Calculated properties

C1 Ga2 S1 in P-4m2 | PBEsol | bulk modulus 113 GPa
Al1 Pd9 Sn2 in P4/mmm | MACE-MPA-0 (machine-learned potential) | formation energy -0.54 eV/atom
Cl12 Re1 Te2 in P-1, under uniaxial strain of +2.4% in the [001] direction, other dimensions fixed | r2SCAN-L | magnetization M 0.20 Bohr magnetons per atom
ordered Sn$_{0.2}$Ge$_{0.8}$O in C2/m | PBEsol | calculated energy gap 0.00 eV
Ni7 Si1 in Fm-3m, ε_[111] = +2.4%, uniaxial | PBEsol | mean atomic volume 10.5 Å³/atom
Co3 Nb1 Si4 in R3 | r2SCAN | density ρ 6.504 g cm⁻³ | mean nearest-neighbour distance 2.317 Å | a-axis lattice constant 6.407 Å | lattice constant c 8.232 Å | average Nb-site bond length (13 nearest neighbors) 2.671 Å
Rb2LiInH6 in Fm-3m | HSE06 | formation energy -0.14 eV/atom
C$_{14}$H$_{8}$CuN$_{6}$O$_{2}$ in P-1, P = 3 GPa | PBEsol+D3(BJ) | magnetization M 0.03 Bohr magnetons per atom